Cd3Zn3TeS3Se2 in Cm by PET-OMat-S (machine-learned potential) → formation energy -0.64 eV per atom